Calculated properties

r-BN in R3m, sheet, 4 layers by rev-vdW-DF2 (remark: doubtful) → electron affinity χ 1.6 eV; vs measured: BN (cubic, F-43m): electron affinity -0.3 eV
tetragonal ordered Hf0.5Ti0.5O2 (100) surface in P-42_1m, tetragonal, 4.7 Å slab by LDA → valence band maximum below the vacuum level 8.1 eV
WTaN2 in P-6m2, neutral W vacancy, 36-atom cell by PBEsol → density of electronic states g(E) within roughly 0.4 eV on either side of the Fermi level 0.190 states/eV per atom
orthorhombic ordered W0.5Mo0.5Te2 in Pmn2_1, orthorhombic, 2D slab, 2L by r2SCAN+D3(BJ) → density of electronic states g(E) within roughly 0.2 eV on either side of the Fermi level 0.157 states/eV per atom
Sn3Ge8Si3 in Cm by AM05 (remark: doubtful: it includes the strain energy of another functional's geometry) → E_form 0.1 eV atom⁻¹
tetragonal CuO2Sn in P4mm, tetragonal by r2SCAN+rVV10 (remark: doubtful: it relaxed to a cell whose proportions differ from the given one's by over 8%) → density of electronic states g(E) within roughly 0.2 eV on either side of the Fermi level 0.303 states/eV per atom, mean Fermi velocity ⟨vF⟩ 4.242 10⁵ m/s
orthorhombic AlAsPt2Ti2 (100) surface in Pmn2_1, orthorhombic, 3.9 Å slab by PET-OMAD-S (machine-learned potential) → surface formation energy 1.6 J m⁻²
monoclinic La2O6S in C2/c, monoclinic by MACE-MPA-0+D3(BJ) (machine-learned potential) → cell volume per atom 14 Å3/atom
monoclinic F2Fe2O8STe in C2, monoclinic, point defect Mg_Fe, substituted fraction x = 1/4 by PBE (remark: doubtful: it includes the strain energy of another functional's geometry) → substitutional energy -2.0 eV
Pd in Fm-3m, (111) surface, 6.7 Å film by PBEsol → mean nearest-neighbour distance 2.739 Å, film thickness t from the outermost nuclear positions 4.474 Å, shortest interatomic distance 2.739 Å
monoclinic LaNbO8TaY in C2, monoclinic by PBE → cell volume per atom 13 Å3/atom
tetragonal ordered CaCd3Si0.5Ge0.5 in P4mm, tetragonal by PBEsol → E_form -0.2 eV atom⁻¹